First-principles data

When Ge(001) surface (7.2 Å film, hydrogen-capped) is calculated with PBE, the calculated energy band gap is 1.39 eV.
We ran PBEsol on FeCo3 in Pmmm and found that its electronic density of states near the Fermi level (within about 0.2 eV) is 1.002 states/eV per atom, its near-E<sub>F</sub> spin polarization is -55.42 % and its largest local magnetic moment (spin contribution) is 2.439 μ_B.
When the (010) surface of In3AlGaN2As3 in Cm (7.8 Å film) is calculated with PBE+D3, the electron affinity is 4.29 eV.
When rock-salt SnTe(110) surface (11.3 Å film) is calculated with HSE06 (remark: doubtful: the step to a band edge, which was taken from another method's bands, may not hold here), the WF is 4.43 eV. Experimentally, SnTe (cubic, Fm-3m) has a work function of 5.4 eV (298 K).
We ran PBEsol on HfO<sub>2</sub>(100) surface in Pca2<sub>1</sub> (10.4 Å film) and found that its VBM depth below vacuum is 7.18 eV.
We ran revPBE on CsMn<sub>2</sub>P<sub>2</sub> in I4/mmm (remark: doubtful: it includes the strain energy of another functional's geometry) and found that its E<sub>form</sub> is -0.49 eV atom⁻¹.
When an atomically thin sheet of GeSb<sub>2</sub>Se<sub>2</sub>Te<sub>2</sub> in R3m (1 layer) is calculated with rev-vdW-DF2 (remark: doubtful), the electron affinity is 5.61 eV.
When HfCoNiSi<sub>2</sub>(010) surface in C2/m (5.5 Å film) is calculated with WC (remark: doubtful: it includes the strain energy of another functional's geometry), the surface energy σ is 2.75 J m⁻².
We ran PET-OMat-S (machine-learned potential) on ordered InCl<sub>0.5</sub>I<sub>0.5</sub> in C2/m and found that its mean atomic volume is 35.8 A^3/atom.
We ran MACE-MPA-0+D3(BJ) (machine-learned potential) on the I<sub>Se</sub> defect in a sheet of WSSe (1 in 12) and found that its substitutional energy is 0.95 eV.
When Pt2CuAl6 in I4/mmm is calculated with r2SCAN (remark: without LO-TO splitting), the top zone-centre optical mode is 315 1/cm.
We ran WC on Cu<sub>3</sub>RhCo<sub>2</sub>Al<sub>6</sub> in Cmmm and found that its calculated energy band gap is 0.00 eV.